Task: estimate the r2SCAN+U result for rhombohedral Co₂FeSnO₆ (space group R3) (at 600 K).
Answer: median free path (heat carriers) 35 nm, median speed (heat carriers) 3.7 km/s and median lifetime (heat carriers) 8.7 ps

Task: estimate the DFT (r2SCAN) result for triclinic La₂GeO₄(CO₃) (space group P1̄) (at 600 K).
Answer: median free path (heat carriers) 5.8 nm, median speed (heat carriers) 2.4 km/s and median lifetime (heat carriers) 2.2 ps